Simulation summary

Formula  Space group  Functional  Result
KNaCmNbO$_{5}$  P4/nmm  r2SCAN  n(K 3p) per atom summed over filled states 6.0; barycentre of the filled part of the K 3p band referenced to the valence band edge E$_{v}$ -13.80 eV; Cm 6d PDOS per atom integrated over occupied states 1.1; occupied Cm 6d band center relative to the VBM -3.77 eV; Cm 5f PDOS per atom integrated over occupied states 7.1; occupied Cm 5f band center relative to the VBM -1.26 eV
MgMnSc4S8  R3m  r2SCAN  Pugh ratio (K/G) 3.08; longitudinal wave velocity 6.20 km/s; transverse sound velocity 2.95 km/s; average speed of sound 3.32 km/s; Debye temp. 355 K; minimum lattice thermal conductivity 0.87 W m-1 K-1